At the PET-MAD-S 1.6 (machine-learned potential) level, KBBF (Be₂KBO₃F₂) (-0.75% biaxial strain in the (0001) plane) shows a strain energy per atom of 1.162 meV atom⁻¹ and a ⟨σ∥⟩ (tension positive) of -2.109 GPa. According to GGA-PBE, rock-salt InN (Fm3̄m) (-0.8% uniaxial strain along [001]) has a strain energy per atom of 0.516 meV atom⁻¹ and a stress along the uniaxial loading direction (positive for tension) of -1.492 GPa. According to PET-MAD-S 1.6 (machine-learned potential), monoclinic ordered W₀.₇₅Mo₀.₂₅Ge₀.₂₅Si₁.₇₅ (Cm) (+1.2% biaxial strain in the (001) plane) has a strain energy per atom of 5.420 meV atom⁻¹ and a ⟨σ∥⟩ (tension positive) of 5.225 GPa. At the MACE-MPA-0 (machine-learned potential) level, tetragonal GaPdCo₆N₂ (P4/mmm) (+1.5% shear strain between [110] and [001]) shows a strain energy per atom of 0.448 meV atom⁻¹ and a shearing stress (τ) of 0.953 GPa. At the PET-OMat-S+D3(BJ) (machine-learned potential) level, CsKH2F4 (I422) (+0.8% biaxial strain in the (001) plane) shows a strain energy per atom of 0.322 meV atom⁻¹ and a ⟨σ∥⟩ (tension positive) of 0.386 GPa. At the PET-OMat-S (machine-learned potential) level, monoclinic ordered InAs₀.₇₅Sb₀.₂₅ (Cm) (+2% biaxial strain in the (001) plane, other dimensions held) shows a strain energy per atom of 7.552 meV atom⁻¹ and a ⟨σ∥⟩ (tension positive) of 1.844 GPa. At the PET-OMAD-S+D3(BJ) (machine-learned potential) level, trigonal ordered Mg₀.₅Zn₀.₅O (P3m1) (+2% biaxial strain in the (10-10) plane) shows a strain energy per atom of 4.602 meV atom⁻¹ and a ⟨σ∥⟩ (tension positive) of 3.319 GPa. At the PET-MAD-S 1.6+D3(BJ) (machine-learned potential) level, Ge3Si3N8 (P-6) (+3% biaxial strain in the (0001) plane) shows a strain energy per atom of 28.98 meV atom⁻¹ and a ⟨σ∥⟩ (tension positive) of 13.44 GPa.